{"compound": "Ti4MoWSe2Te10", "space_group": "Cm", "method": "optB88-vdW", "computed energy gap [eV]": 0.00}
{"compound": "YTi2Rh2", "space_group": "I4/mmm, No. 139", "system": "neutral titanium on the rhodium site (Ti_{Rh}), 25-atom cell", "method": "mBEEF", "electronic DOS in a window of about ±0.4 eV centered on the Fermi energy [states/eV per atom]": 0.915}
{"compound": "ordered In0.75Al0.25Sb(11-20) surface", "space_group": "P3m1, No. 156", "system": "6.8 Å film", "method": "DFT-r2SCAN", "conduction band minimum below the vacuum level [eV]": 4.29}
{"compound": "Ti3IrRhIn3", "space_group": "P3", "system": "Pt substituting for Rh, 1 in 6", "method": "TM", "electronic DOS in a window of about ±0.4 eV centered on the Fermi energy [states/eV per atom]": 0.599}
{"compound": "CrAl4", "system": "film with its surfaces parallel to the (101) planes, about 12 Å thick ({215} on the underlying tetragonal axes), with In for the outermost Al", "method": "DFT-PBEsol", "electronic DOS in a window of about ±0.2 eV centered on the Fermi energy [states/eV per atom]": 0.568, "largest atomic spin magnetic moment [μB]": 2.224}
{"compound": "ordered CsPbI2.25Br0.75", "space_group": "Pm, No. 6", "method": "PET-MAD-S 1.6 (machine-learned potential)", "V/N [Å3/atom]": 44.3}
{"compound": "In2S3(010) surface", "space_group": "Fddd, No. 70", "system": "8.0 Å film", "method": "HISS", "conduction band minimum below the vacuum level [eV]": 4.67}
{"compound": "RbTlZn2Sb2", "space_group": "P-3m1", "system": "(11-20) surface, 9.0 Å film", "method": "MS-B86bl", "conduction band minimum below the vacuum level [eV]": 2.85}